Simulation summary

In₆Te₃Se₂S (Cm) by SevenNet-l3i5+D3(BJ) (machine-learned potential) => G_VRH 10.66 GPa, Young's modulus (Voigt–Reuss–Hill average) 27.44 GPa, frequency of the highest optical mode at Γ in the computed cell 224.2 cm^-1, ΔE_mix vs. Cm In₆Se₅S and Cm In₆Te₅S 14.20 meV per atom, VRH Poisson's ratio 0.286
ScHf₃ZrAlN₂ (P3m1) by SevenNet-l3i5 (machine-learned potential) => G_VRH 49.12 GPa, Young's modulus (Voigt–Reuss–Hill average) 130.5 GPa, frequency of the highest optical mode at Γ in the computed cell 445.2 cm^-1, ΔE_mix vs. P-6m2 ScHf₄AlN₂ and P-6m2 ScZr₄AlN₂ -7.365 meV per atom
PbSi3C3Sn (Pm) by PET-OMAD-S (machine-learned potential) => G_VRH 28.86 GPa, Young's modulus (Voigt–Reuss–Hill average) 78.36 GPa, frequency of the highest optical mode at Γ in the computed cell 831.2 cm^-1, VRH Poisson's ratio 0.358, isotropic aggregate V_P 4.639 km s⁻¹, transverse acoustic velocity v_T in polycrystalline form 2.184 km s⁻¹
Ge₃As₄ (P-43m) by RPBE => G_VRH 26.93 GPa, Young's modulus (Voigt–Reuss–Hill average) 66.74 GPa, C11 71.15 GPa, C12 28.31 GPa, C44 31.39 GPa, VRH Poisson's ratio 0.239